Simulation summary

diamond cubic Si in Fd-3m, interstitial Na, charge +1, Td symmetry, atom: the defect's Na, with 10 Si as neighbours by DFT-r2SCAN (remark: may depend on the cell's size and k-points) → on-site force constant along the stiffest axis (all other atoms fixed) 8.78 eV/Å², on-site force constant along the intermediate principal axis (all other atoms fixed) 8.77 eV/Å², on-site IFC (softest axis, other atoms fixed) 8.73 eV/Å²
AlN, Ga–N defect pair (Ga_Al–N_i), charge -3, C1 but nearly Cs symmetry, atom: the defect's N, with 5 Al as neighbours by DFT-r2SCAN → on-site force constant along the stiffest axis (all other atoms fixed) 33.4 eV/Å², on-site force constant along the intermediate principal axis (all other atoms fixed) 19.5 eV/Å², on-site IFC (softest axis, other atoms fixed) 17.8 eV/Å²
ordered Hf0.5Zr0.5O2 in Pc, monoclinic, H–H defect pair (H_i–H_i), polar orthorhombic phase, Hf and Zr in alternate (001) planes, charge -2, C1 symmetry, atom: the defect's H with the shorter distance to its nearest Zr, with 2 Zr, 4 O, 1 Hf and 1 H as neighbours by DFT-r2SCAN → on-site force constant along the stiffest axis (all other atoms fixed) 10.2 eV/Å², on-site force constant along the intermediate principal axis (all other atoms fixed) 5.80 eV/Å², on-site IFC (softest axis, other atoms fixed) 3.08 eV/Å², decrease in harmonic zero-point energy on replacing hydrogen with deuterium 69 meV
4H-SiC in P63mc, hexagonal, P–Si defect pair (P_C–Si_C), 4H polytype, charge +1, Cs symmetry, atom: the defect's Si, with 4 Si as neighbours by DFT-r2SCAN → on-site force constant along the stiffest axis (all other atoms fixed) 30.3 eV/Å², on-site force constant along the intermediate principal axis (all other atoms fixed) 28.1 eV/Å², on-site IFC (softest axis, other atoms fixed) 25.2 eV/Å²
hexagonal La2O3, N–Si defect pair (N_O–Si_La), charge +3, at a 4-fold site of O, C1 symmetry, atom: the defect's Si, with 3 O and 1 N as neighbours by DFT-r2SCAN → on-site force constant along the stiffest axis (all other atoms fixed) 49.0 eV/Å², on-site force constant along the intermediate principal axis (all other atoms fixed) 37.5 eV/Å², on-site IFC (softest axis, other atoms fixed) 33.1 eV/Å²
hexagonal BN, N–vacancy defect pair (N_B–V_B), at the measured lattice, charge 0, Cs symmetry, atom: the defect's N, with 3 N as neighbours by DFT-r2SCAN → on-site force constant along the stiffest axis (all other atoms fixed) 77.1 eV/Å², on-site force constant along the intermediate principal axis (all other atoms fixed) 45.4 eV/Å², on-site IFC (softest axis, other atoms fixed) 19.5 eV/Å²
MgO, Ti–H defect pair (Ti_Mg–H_i), charge +1, C3v symmetry, atom: the defect's H, with 1 Ti, 3 Mg and 3 O as neighbours by DFT-r2SCAN → on-site force constant along the stiffest axis (all other atoms fixed) 16.4 eV/Å², on-site force constant along the intermediate principal axis (all other atoms fixed) 7.84 eV/Å², on-site IFC (softest axis, other atoms fixed) 7.82 eV/Å², decrease in harmonic zero-point energy on replacing hydrogen with deuterium 90 meV
Ge, interstitial F, at the measured lattice, charge -1, Td symmetry, atom: the defect's F, with 10 Ge as neighbours by DFT-r2SCAN (remark: the cell may be too small; may depend on the cell's size and k-points) → on-site force constant along the stiffest axis (all other atoms fixed) 2.69 eV/Å², on-site force constant along the intermediate principal axis (all other atoms fixed) 2.69 eV/Å², on-site IFC (softest axis, other atoms fixed) 2.68 eV/Å²
ZnO, N–vacancy defect pair (N_O–V_Zn), charge +1, C1 symmetry, atom: the defect's N, with 1 O and 3 Zn as neighbours by DFT-r2SCAN (remark: the defect's name may not fit its relaxed structure) → on-site force constant along the stiffest axis (all other atoms fixed) 59.5 eV/Å², on-site force constant along the intermediate principal axis (all other atoms fixed) 6.01 eV/Å², on-site IFC (softest axis, other atoms fixed) 5.30 eV/Å²
GaN, N–N defect pair (N_i–N_i), charge 0, C1 symmetry, atom: the other of the defect's two N, with 2 N and 1 Ga as neighbours by DFT-r2SCAN → on-site force constant along the stiffest axis (all other atoms fixed) 70.1 eV/Å², on-site force constant along the intermediate principal axis (all other atoms fixed) 50.1 eV/Å², on-site IFC (softest axis, other atoms fixed) 9.67 eV/Å²
monoclinic HfO2 in P21/c, C on O's site next to Sc on Hf's site, charge +1, at a 3-fold site of O, C1 symmetry, atom: the defect's C, with 1 O, 1 Sc and 2 Hf as neighbours by DFT-r2SCAN (remark: the ground state's spin is unsure) → on-site force constant along the stiffest axis (all other atoms fixed) 43.3 eV/Å², on-site force constant along the intermediate principal axis (all other atoms fixed) 8.51 eV/Å², on-site IFC (softest axis, other atoms fixed) 7.28 eV/Å²
GaP, Si on the Ga site, charge +1, Td symmetry, atom: the defect's Si, with 4 P as neighbours by DFT-r2SCAN → on-site force constant along the stiffest axis (all other atoms fixed) 14.1 eV/Å², on-site force constant along the intermediate principal axis (all other atoms fixed) 14.1 eV/Å², on-site IFC (softest axis, other atoms fixed) 14.1 eV/Å²
monoclinic ZrO2, Ca–N defect pair (Ca_Zr–N_O), charge +3, at a 3-fold site of O, C1 symmetry, atom: the defect's N, with 2 O and 2 Zr as neighbours by DFT-r2SCAN (remark: the structure may be metastable in r2SCAN) → on-site force constant along the stiffest axis (all other atoms fixed) 60.5 eV/Å², on-site force constant along the intermediate principal axis (all other atoms fixed) 47.9 eV/Å², on-site IFC (softest axis, other atoms fixed) 10.3 eV/Å²